Simulation summary

Task: estimate the r2SCAN result for the (100) surface of ErTaIr6 (space group P4/mmm).
Answer: surface energy 2.54 J/m²

Task: estimate the r2SCAN result for the Zr3P(231) surface (space group I-4).
Answer: surface energy 1.86 J/m²

Q: What does r2SCAN give for the Y3CuGeS7(11-22) surface (space group P63)?
A: The surface energy is 0.73 J/m².

Task: estimate the r2SCAN result for the TlCuTiTe3(101) surface (space group P21/m).
Answer: surface energy 0.26 J/m²

Q: What does r2SCAN give for the Sr2SiB2O7(201) surface (space group P-421m)?
A: The surface energy is 0.66 J/m².

Task: estimate the r2SCAN result for the ZrNi2RuBe2(150) surface (space group Cmmm) (NSP calculation).
Answer: surface energy 2.49 J/m²

Task: estimate the r2SCAN result for the PbHg3CdZn4Sn3O16(001) surface (space group P1) (remark: may be polar).
Answer: surface energy 1.01 J/m²

Task: estimate the r2SCAN result for the Hf6NiGaSb(11-21) surface (space group P-6) (NSP calculation).
Answer: surface energy 1.87 J/m²

Task: estimate the r2SCAN result for the (001) surface of Na3CuTa2Sb2O12 (space group P42/n).
Answer: surface energy 1.25 J/m²

Task: estimate the r2SCAN result for the In4GaN5(10-3) surface (space group P21).
Answer: surface energy 1.49 J/m²

Q: What does r2SCAN give for the TaNiB(30-31) surface (space group P-62m) (NSP calculation)?
A: The surface energy is 3.31 J/m².

Q: What does r2SCAN give for the InSn2ON3(01-18) surface (space group R-3m) (remark: may be polar)?
A: The surface energy is 1.71 J/m².

Q: What does r2SCAN give for the (100) surface of Hf3TaN (space group Pm-3m)?
A: The surface energy is 1.99 J/m².

Q: What does r2SCAN give for the Zr3ReOsSi2(114) surface (space group I41md)?
A: The surface energy is 1.70 J/m².

Q: What does r2SCAN give for the AgTi2NbTe6(001) surface (space group C2/m) (remark: perhaps lowered by a distortion)?
A: The surface energy is 0.17 J/m².

Task: estimate the r2SCAN result for the (100) surface of NaLiSrSiO4 (space group I-4).
Answer: surface energy 0.80 J/m²